Simulation summary

Compound	Symmetry	System	Method	Remark	Result
trigonal NiRe₂O₈	No. 164	neutral Re monovacancy, 33-atom cell	rVV10	-	net magnetic moment of the simulation cell (spin only) 7 μ_B; highest spin moment of any atom 1.629 μ_B
tetragonal TaWGe₂Si₂	No. 123	(1 1 0) slab, 6.9 Å film	HSE	-	DOS near EF (about ±0.2 eV) 0.573 states/eV per atom
hexagonal GaAl₂As₃	No. 186	(101̄0) slab, 3.5 Å film	GGA-PBEsol	-	calculated electronic band gap 2.04 eV
Ag2HgGeSSe3	Cm	Ga substituting for Ge, 1 in 4	HSE	doubtful: it includes the strain energy of another functional's geometry	ΔE_sub -0.15 eV
tetragonal LaYAgZn	No. 99	(1 1 0) slab, 7.7 Å film	PET-MAD-S 1.6 (machine-learned potential)	-	surface energy 0.95 J m-2
monoclinic Rb₂CaZn₂Se₄	No. 12	neutral Ca monovacancy, 36-atom cell	r²SCAN	-	net magnetic moment of the simulation cell (spin only) 2 μ_B; highest spin moment of any atom 0.244 μ_B
Ba2Y2O5	C2/m	(010) surface, 8.5 Å film	HSE12	-	calculated electronic band gap 3.71 eV
trigonal Pd₂Ge	No. 157	Li at the Pd position (11-fold site), 1 in 18	SevenNet-0 (machine-learned potential)	-	ΔE_sub -0.48 eV